DFT results

## bare W(110), reaction Mo(cht)(CO)3 → Mo(cht)(CO)2* + CO* (Mo(cht)(CO)3 = tricarbonyl(cycloheptatriene)molybdenum) at a full inhibitor layer of 3-hexyne (bound by hexyne → C6H9* + ½ H2; 3.4 per nm²), less one molecule per cell,, 1.48 nm² cell, gas at 10 Pa
transition-state theory on rev-vdW-DF2//r2SCAN+rVV10 results
remark: not checked against measurements; a spectator ligand has slipped on or left its metal; from a constrained structure, not a true saddle; the rate leaves out the wait in a deeper state, so may be far too fast; the top may be a constrained point on the way into the layer; with estimated vibrations
decadic logarithm of the reverse reaction rate constant, k in s⁻¹, at 250 °C: -8.8

## tetragonal (P42/nmc) ZrO2 with Ti on 6.25% of the cation sites, clamped to the polar phase's (001) plane at 0% biaxial strain, in its own lowest orientation, one quasi-random Zr30Ti2O64 cell
r2SCAN+rVV10 results
crystal volume per cation-sublattice site: 33.65 Å^3
mean of the two in-plane normal stresses (positive in tension): -0.1 GPa

## amorphous SiO$_{2}$ surface with an OH density of 4.1 nm⁻², reaction O-[C8H11O2Si]* + Ru(EtCp)2 → O-Ru(EtCp)* + [C8H11O2Si]EtCp (Ru(EtCp)2 = bis(ethylcyclopentadienyl)ruthenium) at a full inhibitor layer of trimethoxy(phenyl)silane (bound by SiPh(OMe)3 + H* → SiC8H11O2* + CH4O; 2.1 per nm²), surface cell area 1.45 nm²
optB88-vdW//r2SCAN+rVV10 results
remark: not checked against measurements; one patch of a glass that a learned potential made; the slab has a lower form
reaction energy from the separated reactants to the adsorbed products: 1.59 eV

## oxidation of Ge(SiH$_{3}$)F$_{2}$–SiH$_{3}$ (SiGe model cluster) at the Ge–Si bond by CH3COOOH(aq), 3 more waters included explicitly, 1 mol dm⁻³ etchant, oxidation proceeds stepwise
PBE0-D3(BJ)/SMD//B3LYP-D4 results
remark: this method missed its lab check; the change with temperature is unreliable; ωB97M-V's barriers for Ge and SiGe are far above those from measured etch rates
log10 of the per-bond transition state theory rate in s⁻¹ at 80 °C in 1 M etchant: 1.5

## zinc-blende gallium monoarsenide in F-43m, No. 216, fluorine atom occupying an arsenic lattice site (FAs), 1×10²⁰ cm⁻³ neutral defects, fluorine relaxed off-site into a vacancy–interstitial-like configuration
HSE06 (partly with r2SCAN force constants) + T-matrix and Boltzmann transport results
remark: the same calculation in r2SCAN missed its lab check
κ$_{ph}$ at 300 K for a 20 nm phonon-boundary scattering length: 4.99 W/(m K)
κ$_{ph}$ at 300 K for a 100 nm phonon-boundary scattering length: 8.61 W/(m K)
κ$_{ph}$ at 300 K for a 1000 nm phonon-boundary scattering length: 13.7 W/(m K)

## polar orthorhombic Hf$_{0.5}$Zr$_{0.5}$O$_{2}$ with Ti substituting for 12.5% of the cations, (001) epitaxial film, 0% biaxial strain, alloy modeled by one Hf$_{14}$Zr$_{14}$Ti$_{4}$O$_{64}$ SQS
r2SCAN results
remark: not checked against measurements
unit-cell dimension a: 5.266 Å
unit-cell edge b: 5.009 Å
c lattice parameter: 5.055 Å

## SrNi2Al9 in P6/mmm, r2SCAN structure
PBEsol + Boltzmann transport with a constant mean free path results
remark: the same calculation in r2SCAN missed its lab check; the mean Hall coefficient's sign depends on the scattering that is assumed
ordinary R$_{H}$ (B ∥ a, B → 0, 295 K): -1.22 ×10⁻¹⁰ m³/C
ordinary Hall resistivity per unit field ρ$_{H}$/B at 295 K for weak B along c (negative for electron-like conduction): -1.30 ×10⁻¹⁰ m³/C
ordinary Hall coefficient R$_{0}$ in the weak-field limit at 295 K, averaged over directions (negative for electron-like carriers): -1.25 ×10⁻¹⁰ m³/C

## indium gallium zinc oxide (InGaZnO$_{4}$) in P2/m, No. 10, chromium atom occupying a gallium lattice site (CrGa), Ga and Zn ordered in rows, charge 0, spin 3/2, about Cs symmetry, nucleus: In with 6 O at 2.16 to 2.25 Å, 3.67 Å from the atom with the most spin
HSE06 results
remark: the isotropic part lacks core polarization
smallest-magnitude principal component of the indium-115 hyperfine interaction: 10.4 MHz
¹¹⁵In A-tensor principal component (middle in magnitude): 10.5 MHz
principal ¹¹⁵In hyperfine coupling constant of largest magnitude: 12.8 MHz

## polar orthorhombic (Pca21) ZrO$_{2}$ with Pb on 6.25% of the cation sites and compensating vacancies on 3.12% of the O sites, unstressed, one Zr$_{30}$Pb$_{2}$O$_{62}$ SQS, uniform polarization inversion, SA-type oxygen displacement across the cation planes, Pbcm structure on the path
PBEsol results
remark: the same calculation in r2SCAN+rVV10 missed its lab check; real films switch at far lower fields
intrinsic coercive field for forward switching, from the steepest slope of the energy path: 13.7 MV/cm
intrinsic coercive field from max. dE/dP along the path, backward switching: 13.7 MV/cm

## Mg4 supported on H-capped Si(111), with a single H atom per top-layer Si atom, most stable configuration found, no reaction with the surface
HSE06+D3(BJ)//r2SCAN+rVV10 results
remark: the same calculation in r2SCAN+rVV10 missed its lab check; a larger cell may hold a lower, longer shape; rests on an intact structure that is metastable against reacting with the surface
energy released per atom when isolated adatoms aggregate into the cluster (positive if exothermic): 0.22 eV
E$_{b}$/n relative to isolated gas-phase atoms (positive = bound): 0.52 eV
fragmentation energy into adsorbed clusters of 2 and 2 atoms: 0.38 eV

## Cu2O(100) with 5.6 bridging OH per nm² (a model of copper's native oxide), reaction O-H* + Ru(EtCp)2 → O-Ru(EtCp)* + EtCpH (Ru(EtCp)2 = bis(ethylcyclopentadienyl)ruthenium), 1.43 nm² cell
rev-vdW-DF2//r2SCAN+rVV10 results
remark: not checked against measurements
reaction energy from the separated reactants to the adsorbed products: 0.58 eV
reaction energy including product desorption, relative to the separated reactants: 1.54 eV
ΔE$_{r}$ for non-interacting reactants going to non-interacting products, with the surface annealed: 1.34 eV
desorption energy of the gaseous by-product: 0.95 eV

## Si$_{3}$H$_{8}$* + Cl* → SiH$_{3}$SiH$_{2}$SiH$_{2}$* + HCl* on Si-terminated Mo$_{3}$Si(110)
RPBE//rev-vdW-DF2 results
E$_{a}$ relative to separately adsorbed reactants: 1.21 eV